{"formula": "In6Al2P5As3", "sg": "P1, no. 1", "case": "Sn-on-P substitution (site 3 of 5), sublattice concentration 1/10", "xc": "PBEsol", "energy of substitution [eV]": 1.49}
{"formula": "NbPdGa(110) surface", "sg": "I4mm, no. 107", "case": "film 10.2 angstroms in thickness", "xc": "r2SCAN", "electron work function [eV]": 4.26}
{"formula": "Ir7Al", "sg": "Fm-3m, no. 225", "case": "Hg-on-Al substitution, sublattice concentration 1/4", "xc": "HSE06", "DOS near EF (about ±0.4 eV) [states/eV per atom]": 0.516}
{"formula": "BaLaPd2As2", "sg": "P-3m1", "xc": "AM05", "DOS near EF (about ±0.4 eV) [states/eV per atom]": 0.379}